Simulation summary

At the HSE06 on r2SCAN geometries level, an In atom (neighbours O at 2.08, 2.12, 2.18, 2.30, 2.31 and 2.36 Å; nearest metal Ga at 3.01 Å; 2.6 Å from the defect) at interstitial H (charge +1; as a hydroxyl; nearest metals In at 2.6 Å, In at 2.8 Å, Ga at 2.8 Å, In at 2.9 Å and Ga at 3.1 Å) in a-In–Ga–Zn–O with cation ratio In:Ga:Zn = 2:1:1 (remark: such values missed their lab check, which had only other elements; a learned potential made the glass) shows a C_Q(¹¹⁵In) of 173 MHz and an EFG asymmetry parameter η of 0.41.